Computed values

rev-vdW-DF2 gives the neutral H interstitial (Hᵢ) in W₂Se₃Te (P3m1) (24-atom cell) a maximum change in position of a host atom of 0.082 angstrom.
SevenNet-l3i5 (machine-learned potential) gives a (1 1 0) slab of WMo₂ (I4/mmm) (6.7 Å film) a γ_surf of 2.6 J/m^2.